Crystal  Method  Remark  Result
tin dioxide (101) [P4_2/mnm] with a molybdenum disulfide (0001) [R3m] overlayer  r2SCAN+rVV10  -  work of separation 0.45 J/m²; shortest distance across 2.86 Å; interface dipole -0.56 eV
NbRh contact to 4H-SiC(0001)  r2SCAN with HSE06 band edges  this method failed its lab check  electron barrier 1.18 eV; hole barrier 1.96 eV
SnSe2 on MgAl2S4  HSE06 with r2SCAN's spin-orbit shift  -  calculated lower sheet's gap 3.018 eV; calculated upper sheet's gap 1.452 eV
GST(0001) [P-3m1] with a niobium(110) [Im-3m] overlayer  r2SCAN+rVV10  -  shortest distance across 2.71 Å; interface dipole 0.39 eV
Ga3Ru on a-Al2O3  r2SCAN with HSE06 band edges  a learned potential made the glass; doubtful  hole barrier 4.606 eV
CdSe0.5S0.5/In0.5Al0.5As0.6875Sb0.3125 interface, strained to GaSb (110)  HSE06+SOC  -  hole barrier from the first layer into the second -1.154 eV; calculated first layer's gap 1.544 eV; calculated second layer's gap 0.806 eV
Cd0.125Mg0.875S/MgS on GaAs(110)  HSE06+SOC  -  electron barrier from the first layer into the second 0.277 eV; hole barrier from the first layer into the second 0.200 eV; calculated first layer's gap 4.055 eV; calculated second layer's gap 4.532 eV
monolayer SnS2 on HfTe2  r2SCAN+rVV10 with HSE06 band edges  this method failed a lab check: a barrier's change between two contacts, against spectra  electron barrier 0.267 eV; hole barrier 2.197 eV